Calculated properties

Formula  System  Functional  Remark  log10 of the Eyring rate constant per bond (s⁻¹) at 80 °C and 1 M preassociated etchant
the aqueous cleavage of the Si-Si bond of SiH2F-SiH3 (a cluster model of silicon) by F⁻ with NH4⁺  3 further explicit waters, etchant at 1 mol/L, its parts already together, associative path  r2SCAN-D4/SMD//B3LYP-D4  this method missed its lab check; the change with temperature is unreliable  1.8